At the ωB97M-V/SMD//B3LYP-D4 level, the aqueous Zr(OH)3-OZr(OH)3 + HF reaction (Zr–O cleavage, ZrO2 cluster model) (microsolvated by 6 extra waters, 1 mol/L etchant, metal binds the entering ligand first) (remark: this method missed its lab check; the vibrations don't confirm a saddle; includes the metal's uptake of water; the metal may hold too few waters; forms with a further bridge, which can be much lower, were left out) shows a free energy of the Zr–O bond-breaking transition state TS4 relative to the isolated reactants at 25 °C of -93.7 kJ/mol.
At the r2SCAN-D4/SMD//B3LYP-D4 level, the H2SO4-assisted Si(NH2)2(OH)-NHSiH3 + H2O reaction (aqueous Si–N cleavage, silicon nitride cluster model) (with 3 extra water molecules treated explicitly, 1 mol L⁻¹ preassembled etchant, via an associative pathway) (remark: this method missed its lab check) shows a ΔG(isolated reactants → H-transfer TS4) at 25 °C of -68.7 kJ/mol and a G(INT4, adduct) − G(separated reactants) at 25 °C of -62.9 kJ/mol.
According to r2SCAN-D4/SMD//B3LYP-D4, the aqueous oxidation of the Si-B bond of SiH2(OH)-BH3⁻ (a cluster model of boron-doped silicon) by H2SO5 (nonconcerted oxidation, 3 additional explicit H₂O, 1 M preformed etchant complex) (remark: this method missed its lab check) has a Gibbs energy of the fourth transition state relative to the separated reactants (B-O forms, Si-B breaks, O-O breaks and 2 H transfers, 25 °C) of 14.0 kJ/mol and a ΔG_PC relative to isolated reactants (T = 25 °C) of -482.7 kJ/mol.
At the PBE0-D3(BJ)/SMD//B3LYP-D4 level, cleavage of the Ge–O bond of GeF3–OSi(OH)3, a molecular model of germanium silicate, by H2O2 in aqueous solution with retention of the O–O linkage (1 M etchant, 3 more waters treated explicitly, associative channel) (remark: this method missed its lab check) shows a free energy of the Ge–O bond-breaking transition state TS4 relative to the isolated reactants at 25 °C of 8.7 kJ/mol and a ΔG_PC relative to isolated reactants (T = 25 °C) of -4.7 kJ/mol.
According to ωB97M-V/SMD//B3LYP-D4, Zr-O cleavage by aqueous HO2⁻ (O-O bond preserved) in a Zr(OH)3-OZr(OH)3 cluster representing ZrO2 (microsolvated by 3 extra waters, 1 mol/L etchant, metal binds the entering ligand first) (remark: this method missed its lab check; includes the metal's uptake of water; the metal may hold too few waters; forms with a further bridge, which can be much lower, were left out) has a free energy of the Zr–O bond-breaking transition state TS4 relative to the isolated reactants at 25 °C of -99.4 kJ/mol and a ΔG_PC relative to isolated reactants (T = 25 °C) of -108.8 kJ/mol.
According to PBE0-D3(BJ)/SMD//B3LYP-D4, the aqueous H2O2 etch step on an oxidized Zr nitride surface (cluster Zr(OH)3-NHZr(OH)3, Zr-N bond broken, O-O bond kept) (microsolvated by 3 extra waters, 1 mol/L etchant, metal binds the entering ligand first) (remark: this method missed its lab check; includes the metal's uptake of water; the metal may hold too few waters; forms with a further bridge, which can be much lower, were left out) has a ΔG‡ of TS4 measured from the separated reactants at 25 °C (Zr–N scission and H transfer) of -91.7 kJ/mol.
According to r2SCAN-D4/SMD//B3LYP-D4, Si–O bond cleavage at SiF2-O in the SiF2O(SiH2O) ring (a cluster model of strained SiO2) by H3PO4 in aqueous solution (1 M etchant, 3 more waters treated explicitly, associative channel) (remark: this method missed its lab check; in ωB97M-V/SMD it lies below a neighboring minimum, so is no barrier from that side) has a ΔG(isolated reactants → H-transfer TS4) at 25 °C of -29.0 kJ/mol.